At the HSE06 ΔSCF on r²SCAN geometries level, an In atom (neighbours O at 2.01, 2.11, 2.17, 2.19 and 2.20 Å; nearest metal In at 3.13 Å; 2.55 Å from the defect) at interstitial H (charge +1; as a hydroxyl; nearest metals In at 2.5 Å, Zn at 2.6 Å, In at 2.6 Å, Zn at 2.7 Å and Ga at 2.9 Å) in amorphous InGaZnO4 of low density (5.53 g/cm³) (remark: not checked against measurements; a learned potential made the glass; includes a lasting rearrangement of the glass; without the cell's charged background, about 0.2 eV higher per unit of positive charge) shows a core-level In 3d binding-energy shift (relative to its element's mean in the defect-free film) of 0.25 eV.